DFT results

rhombohedral BaTiO3 (R3m) (at 15 GPa) was studied in DFT-PBEsol, where its shear modulus (Hill average) equals 143.0 GPa, its Young's modulus (Hill average) equals 359.1 GPa, its elastic constant C11 equals 435.0 GPa, its elastic constant C12 equals 149.0 GPa, its elastic constant C13 equals 149.2 GPa and its elastic constant C33 equals 434.2 GPa. In the lab, BaTiO3 (P4mm) at ambient pressure shows a shear modulus of 37 GPa (298 K) and a Young's modulus of 110 GPa (298 K, poled ceramic).
LaTi2InC (P4/mmm) was studied in PET-OMat-S (machine-learned potential), where its shear modulus (Hill average) equals 51.08 GPa, its Young's modulus (Hill average) equals 130.1 GPa, its elastic constant C11 equals 189.6 GPa, its elastic constant C12 equals 96.41 GPa, its elastic constant C13 equals 26.97 GPa and its elastic constant C33 equals 188.3 GPa.
VAgAl2 (P4/mmm) was studied in PET-OMAD-S (machine-learned potential), where its shear modulus (Hill average) equals 41.07 GPa, its Young's modulus (Hill average) equals 111.2 GPa, its elastic constant C11 equals 235.2 GPa, its elastic constant C12 equals 57.04 GPa, its elastic constant C13 equals 106.7 GPa and its elastic constant C33 equals 144.8 GPa.
Ba₂CaWO₆ (#87) was studied in DFT-PBEsol, where its shear modulus (Hill average) equals 50.02 GPa, its Young's modulus (Hill average) equals 132.2 GPa, its elastic constant C11 equals 198.6 GPa, its elastic constant C12 equals 85.06 GPa, its elastic constant C13 equals 76.03 GPa and its elastic constant C33 equals 241.4 GPa.
Within MACE-MPA-0 (machine-learned potential), Be₂Sn₂BiSb₃ (#5) is found to have a shear modulus (Hill average) of 21.50 GPa, a Young's modulus (Hill average) of 57.05 GPa, a Poisson's ratio (Hill average) of 0.327, a longitudinal speed of sound in a polycrystal of 3.751 km/s, a transverse speed of sound in a polycrystal of 1.903 km/s and an elastic Debye temperature of 206.7 K.
Within PET-OMat-S (machine-learned potential), Ge₃Si₂C (#156) is found to have a shear modulus (Hill average) of 52.21 GPa, a Young's modulus (Hill average) of 129.2 GPa, an elastic constant C11 of 147.1 GPa, an elastic constant C12 of 46.25 GPa, an elastic constant C13 of 40.99 GPa and an elastic constant C33 of 189.6 GPa.
Within DFT-PBEsol, Ag₄SiGeTe₆ (#8) is found to have a shear modulus (Hill average) of 13.79 GPa, a Young's modulus (Hill average) of 37.83 GPa, a Poisson's ratio (Hill average) of 0.372, a longitudinal speed of sound in a polycrystal of 3.354 km/s, a transverse speed of sound in a polycrystal of 1.515 km/s and an elastic Debye temperature of 163.9 K.
Ta2Ni3Rh (R-3m) was studied in DFT-PBEsol, where its shear modulus (Hill average) equals 115.2 GPa, its Young's modulus (Hill average) equals 300.4 GPa, its elastic constant C11 equals 428.2 GPa, its elastic constant C12 equals 176.2 GPa, its elastic constant C13 equals 181.1 GPa and its elastic constant C33 equals 373.4 GPa.
Hg₃STe₂ (#44) was studied in PET-OMAD-S (machine-learned potential), where its shear modulus (Hill average) equals 12.86 GPa, its Young's modulus (Hill average) equals 35.21 GPa, its Poisson's ratio (Hill average) equals 0.369, its longitudinal speed of sound in a polycrystal equals 2.803 km/s, its transverse speed of sound in a polycrystal equals 1.279 km/s and its elastic Debye temperature equals 136.2 K.
Within PET-MAD-S 1.6 (machine-learned potential), CdHg₃Zn₂Se₆ (#156) is found to have a shear modulus (Hill average) of 17.40 GPa, a Young's modulus (Hill average) of 46.82 GPa, an elastic constant C11 of 71.42 GPa, an elastic constant C12 of 39.88 GPa, an elastic constant C13 of 35.10 GPa and an elastic constant C33 of 92.48 GPa.
Within SevenNet-0 (machine-learned potential), ZnCd₂Al₃Bi₃S₃ (#8) is found to have a shear modulus (Hill average) of 11.34 GPa, a Young's modulus (Hill average) of 30.91 GPa, a Poisson's ratio (Hill average) of 0.362, a longitudinal speed of sound in a polycrystal of 3.157 km/s, a transverse speed of sound in a polycrystal of 1.466 km/s and an elastic Debye temperature of 160.6 K.
Y₃PTe₂ (#164) was studied in PET-OMat-S (machine-learned potential), where its shear modulus (Hill average) equals 33.93 GPa, its Young's modulus (Hill average) equals 86.59 GPa, its elastic constant C11 equals 109.2 GPa, its elastic constant C12 equals 33.28 GPa, its elastic constant C13 equals 51.13 GPa and its elastic constant C33 equals 90.38 GPa.
Within PET-OMAD-S (machine-learned potential), orthorhombic PbCl₂ (at 2 GPa) is found to have a shear modulus (Hill average) of 12.41 GPa, a Young's modulus (Hill average) of 33.74 GPa, a Poisson's ratio (Hill average) of 0.359, a longitudinal speed of sound in a polycrystal of 2.975 km/s, a transverse speed of sound in a polycrystal of 1.394 km/s and an elastic Debye temperature of 161.7 K. As measured, PbCl2 (orthorhombic, Pnma) at ambient pressure has a shear modulus of 10.24 GPa (single crystal, 298 K, isotropic Hill average from single-crystal elastic constants, Brillouin scattering), a Poisson's ratio of 0.342 (298 K, Hill average of single-crystal constants, Brillouin scattering elastic constants), a longitudinal speed of sound of 2.698 km/s (single crystal, 298 K, isotropic Hill average from single-crystal elastic constants, Brillouin scattering), a transverse speed of sound of 1.323 km/s (298 K, isotropic Hill average from single-crystal constants, Brillouin scattering elastic constants) and a Debye temperature of 148.7 K (single crystal, 298 K, from elastic constants, isotropic Hill average from single-crystal elastic constants, Brillouin scattering).
CdInPTe (#160) was studied in DFT (LDA), where its shear modulus (Hill average) equals 21.79 GPa, its Young's modulus (Hill average) equals 57.96 GPa, its elastic constant C11 equals 88.99 GPa, its elastic constant C12 equals 39.66 GPa, its elastic constant C13 equals 37.35 GPa and its elastic constant C33 equals 105.2 GPa.
Sr₂CoAuN (#123) was studied in PET-OMat-S (machine-learned potential), where its shear modulus (Hill average) equals 32.93 GPa, its Young's modulus (Hill average) equals 84.72 GPa, its elastic constant C11 equals 110.3 GPa, its elastic constant C12 equals 21.74 GPa, its elastic constant C13 equals 31.97 GPa and its elastic constant C33 equals 245.4 GPa.
AlP (#136) was studied in DFT-PBEsol, where its shear modulus (Hill average) equals 28.16 GPa, its Young's modulus (Hill average) equals 75.53 GPa, its elastic constant C11 equals 96.41 GPa, its elastic constant C12 equals 70.80 GPa and its elastic constant C13 equals 56.93 GPa.